Computed values

crystal	symmetry	functional	net moment [μB per atom]
Zn3(AsO4)2·8H2O	#12	r²SCAN+rVV10	0.0
CsSiHSe	P21/m	r²SCAN+rVV10	0.0
InMoN2	P-6m2	r2SCAN	0.0
LiZn4Po5	#82	r²SCAN+rVV10	0.0
Pd3Pb	#221	r2SCAN	0.0
GdRu2GeC	Cmcm	r2SCAN	0.0
beta-HgCrO4	-	r²SCAN+rVV10	0.0
KHf4Os3Au2	P4/mmm	r2SCAN	0.0